First-principles data

InBSb2 [P3m1], -1.6% biaxial strain in the (11-20) plane
functional: MACE-MPA-0 (machine-learned potential)
volume: 26 Å³ per atom